First-principles data

Crystal & Space group & Functional & Result \\
\hline
TlAcF4 & I41/amd & r²SCAN & electric field gradient V$_{zz}$ at Tl 3.49 ×10²¹ V/m²; asymmetry parameter of the electric field gradient at Tl 0.00; electric field gradient V$_{zz}$ at Ac -2.48 ×10²¹ V/m²; asymmetry parameter of the electric field gradient at Ac 0.00; electric field gradient V$_{zz}$ at F 1.35 ×10²¹ V/m²; asymmetry parameter of the electric field gradient at F 0.28 \\
triclinic ZnSb$_{2}$F$_{12}$ & P$\bar{1}$, No. 2 & r²SCAN+rVV10 & electric field gradient V$_{zz}$ at Zn -1.04 ×10²¹ V/m²; asymmetry parameter of the electric field gradient at Zn 0.72; magnitude of the Zn quadrupole coupling constant 3.05 MHz; maximum zinc nuclear quadrupole resonance (NQR) frequency 0.846 MHz; electric field gradient V$_{zz}$ at Sb 5.23 ×10²¹ V/m²; asymmetry parameter of the electric field gradient at Sb 0.21 \\
trigonal CsP$_{3}$O$_{8}$ & P$\bar{3}$, No. 147 & r²SCAN & electric field gradient V$_{zz}$ at Cs 1.62 ×10²¹ V/m²; asymmetry parameter of the electric field gradient at Cs 0.00; magnitude of the Cs quadrupole coupling constant 0.134 MHz; maximum cesium nuclear quadrupole resonance (NQR) frequency 0.029 MHz \\
Rb6InP3S14 & C2/c & r²SCAN+rVV10 & electric field gradient V$_{zz}$ at In 7.15 ×10²¹ V/m²; asymmetry parameter of the electric field gradient at In 0.21; magnitude of the In quadrupole coupling constant 134 MHz; maximum indium nuclear quadrupole resonance (NQR) frequency 22.2 MHz \\
C10H10AuN2O2S8 & P21/c & r²SCAN+rVV10 & electric field gradient V$_{zz}$ at N -5.83 ×10²¹ V/m²; asymmetry parameter of the electric field gradient at N 0.25; magnitude of the N quadrupole coupling constant 2.88 MHz; maximum nitrogen nuclear quadrupole resonance (NQR) frequency 2.34 MHz; electric field gradient V$_{zz}$ at O -16.6 ×10²¹ V/m²; asymmetry parameter of the electric field gradient at O 0.95 \\
orthorhombic CoCO$_{3}$ & Pnma, No. 62 & r²SCAN+U & electric field gradient V$_{zz}$ at Co -9.61 ×10²¹ V/m²; asymmetry parameter of the electric field gradient at Co 0.17; magnitude of the Co quadrupole coupling constant 97.6 MHz; maximum cobalt nuclear quadrupole resonance (NQR) frequency 20.8 MHz; electric field gradient V$_{zz}$ at C 3.21 ×10²¹ V/m²; asymmetry parameter of the electric field gradient at C 0.05 \\
AgFeF5 & C2/c & r²SCAN+U & electric field gradient V$_{zz}$ at Ag -14.2 ×10²¹ V/m²; asymmetry parameter of the electric field gradient at Ag 0.20; electric field gradient V$_{zz}$ at Fe 1.81 ×10²¹ V/m²; asymmetry parameter of the electric field gradient at Fe 0.85 \\
monoclinic La$_{2}$Mg$_{3}$Ag$_{2}$ & C2/m, No. 12 & r²SCAN & electric field gradient V$_{zz}$ at La 5.25 ×10²¹ V/m²; asymmetry parameter of the electric field gradient at La 0.62; magnitude of the La quadrupole coupling constant 26.1 MHz; maximum lanthanum nuclear quadrupole resonance (NQR) frequency 5.37 MHz; electric field gradient V$_{zz}$ at Ag 7.82 ×10²¹ V/m²; asymmetry parameter of the electric field gradient at Ag 0.79 \\